First-principles data

1. VSnS2Se2 (#164), +1% equibiaxial strain in (0001): r2SCAN+D3(BJ) lowest zone-center optical phonon frequency (negative if imaginary) 27.60 cm^-1
2. HfTiAu2 (#99), -2.25% biaxial (001) strain at constant perpendicular cell length: PBEsol lowest zone-center optical phonon frequency (negative if imaginary) 111.4 cm^-1
3. lithium niobate-type ZnGeO3, ε_[11-20] = -2%, uniaxial: PBEsol lowest zone-center optical phonon frequency (negative if imaginary) 124.6 cm^-1, average electronic part of the relative permittivity 4.801, directionally averaged long-wavelength refractive index 2.191
4. MgIrSb (F-43m): PBEsol lowest zone-center optical phonon frequency (negative if imaginary) 153.5 cm^-1
5. LaMg6In2 (P4/mmm): PBEsol lowest zone-center optical phonon frequency (negative if imaginary) 59.07 cm^-1
6. TaNi5 (#216), uniaxially strained by +2.4% along [111], zero transverse strain: PET-MAD-S 1.6 (machine-learned potential) lowest zone-center optical phonon frequency (negative if imaginary) 95.17 cm^-1
7. Ni8Ga (I4/mmm): PET-OMat-S (machine-learned potential) lowest zone-center optical phonon frequency (negative if imaginary) 161.4 cm^-1
8. Sb2S2Se (#166), -1.5% equibiaxial strain in (0001): LDA (remark: doubtful: it relaxed to a cell whose proportions differ from the given one's by over 8%) lowest zone-center optical phonon frequency (negative if imaginary) 65.10 cm^-1